Computed values

formula	system	functional	remark	core-level Hf 4f7/2 binding-energy shift (relative to the substrate's own line) [eV]
pristine (001) facet of m-HfO2	surface Hf atom (bonded to 5 O, and to Cl of the adsorbate; 0.8 Å below the adsorbate-free surface's top heavy atom; one of 2 alike) beside intact adsorbed TiCl4, adsorbate coverage of 0.95 per nm²	PBEsol ΔSCF on r2SCAN+rVV10 geometries	its lab check passed, but had no case like this; the surface is metastable, as it has a lower form; at best metastable, as a reacted form is lower; less sure for a transition metal in a compound	-0.04